Simulation summary

[DD-PBE0 on HSE06 geometries] 4H-CSi, rhodium substitutional on silicon, 4H polytype, charge 0, spin 1/2, on the hexagonal site of Si, about Cs symmetry, nucleus: Rh with 4 C at 1.98 to 2.06 Å, part of the defect and with the most spin (remark: transition-metal guests' couplings missed their lab check; the orbital term is left out, and may be large): A_iso(¹⁰³Rh) = 18.3 MHz, anisotropic ¹⁰³Rh hyperfine constant b (A∥ = a + 2b) = -22.4 MHz